| formula | space group | system | functional | remark | surface formation energy [J/m2] | lab value |
|---|---|---|---|---|---|---|
| AuAlGa | F4̄3m | (1 1 0) surface, film thickness 10.6 Å | PET-MAD-S 1.6 (machine-learned potential) | - | 1.09 | - |
| CsI3 | Pnma | (001) surface, 5.0 Å film | r2SCAN | - | 0.09 | - |
| GeSe₂ (germanium diselenide) | Pa3̄ | (1 1 0) surface, film thickness 9.6 Å | LDA | doubtful: it includes the strain energy of another functional's geometry | 0.34 | - |
| Pb₃SSeTe | P3m1 | (112̄0) surface, film thickness 8.9 Å | PBE | - | 0.23 | - |
| L10 TiGa | - | (1 1 0) surface, film thickness 3.9 Å | revPBE | doubtful: it includes the strain energy of another functional's geometry | 1.40 | - |
| full-Heusler VMn₂Al | - | (1 1 0) surface, film thickness 6.1 Å | r2SCAN | doubtful | 1.95 | - |
| AlB2N2P | Imm2 | (100) surface, 6.7 Å film | MACE-MPA-0 (machine-learned potential) | - | 0.76 | - |
| α-cadmium sulfate | - | (1 0 0) surface, film thickness 16.4 Å | SevenNet-l3i5 (machine-learned potential) | - | 0.32 | - |
| scheelite-type lead molybdate | - | (0 0 1) surface, film thickness 15.4 Å | RPBE | doubtful: it includes the strain energy of another functional's geometry | 0.17 | - |
| Cr (chromium) | Im3̄m | (1 1 1) surface, film thickness 8.9 Å | PET-MAD-S 1.6 (machine-learned potential) | - | 3.86 | Cr (bcc, Im-3m): mean surface energy 2.2 J/m² |
| TiNiSi2 | Pmn21 | (100) surface, 5.7 Å film | PBE | - | 1.41 | - |
| NiSi (nickel monosilicide) | Pmmn | (0 1 0) surface, film thickness 8.2 Å | PBEsol | - | 1.92 | - |
| YSc₄N₅ | I4/m | (0 0 1) surface, film thickness 9.1 Å | PBE | doubtful: it includes the strain energy of another functional's geometry | 1.04 | - |
| Pb₂SnTiO₆ | I4/m | (1 0 0) surface, film thickness 5.7 Å | PBE | - | 0.33 | - |
| rutile germanium dioxide | P4₂/mnm | (1 0 0) surface, film thickness 11.1 Å | rigid-ion Morse (force field) | - | 2.10 | - |
| CaCuP | P6₃/mmc | (112̄0) surface, film thickness 8.0 Å | PBE | doubtful: it includes the strain energy of another functional's geometry | 1.09 | - |